Simulation summary

formula & system & functional & remark & segregation energy E_seg referenced to the lowest-energy site in bulk NiAl (negative = favorable) [eV] \\
\hline
CsCl-type NiAl Σ75 (3 -4 0)/(2 -11 10) asymmetric grain boundary (52.2°) decorated with O interstitials & ML-potential energy ranking 45 of 141 (1 = lowest energy), solute loading 0.81 atoms per nm² & DFT-PBEsol & not checked against measurements & -0.86 \\